| formula | space group | system | method | remark | result |
|---|---|---|---|---|---|
| orthorhombic IrRu5Ti6 | Immm | Mn(Ti) (next to 2 Ir and 6 Ru), 1 in 12 | r2SCAN meta-GGA | - | density of states within about 0.4 eV of the Fermi energy 0.267 states/eV per atom; spin polarization ratio near the Fermi energy 9.77 %; cell spin magnetic moment 4.737 Bohr magnetons; largest single-site spin moment (m_max) 4.049 Bohr magnetons |
| monoclinic Al3In2P2Sb3 | Cm | neutral V(In) (next to 4 P), 30-atom cell | PBEsol+SOC | doubtful: the moment doesn't fit the electron count, so bands are partly filled on this k-mesh | cell spin magnetic moment 0.627 Bohr magnetons; largest single-site spin moment (m_max) 0.191 Bohr magnetons; max. abs. orbital moment on a single atom 0.001 Bohr magnetons |
| tetragonal Al5CuNi4 | P4/mmm | - | HSE06 hybrid DFT | - | density of states within about 0.2 eV of the Fermi energy 0.272 states/eV per atom |
| Mg2LaAg | F-43m | Al substituting for Mg (next to 4 Ag and 4 Mg), 1 in 16 | r2SCAN+SOC | - | density of states within about 0.4 eV of the Fermi energy 0.495 states/eV per atom |
| cubic AlRuCrHf | F-43m | neutral V(Al), 32-atom cell | r2SCAN meta-GGA | doubtful: the moment doesn't fit the electron count, so bands are partly filled on this k-mesh | cell spin magnetic moment 25.69 Bohr magnetons; largest single-site spin moment (m_max) 3.361 Bohr magnetons |
| cubic Ti3ZrN | Pm-3m | neutral V(Ti), 40-atom cell | r2SCAN+D3(BJ) | - | density of states within about 0.4 eV of the Fermi energy 0.947 states/eV per atom |
| orthorhombic AgSeSTaO7 | Ama2 | - | HSE06+D3 | - | computed bandgap energy 3.88 eV |
| ScPdAg | Cmcm | (010) surface, 13.7 Å film | HSE06 hybrid DFT | - | computed bandgap energy 0.00 eV |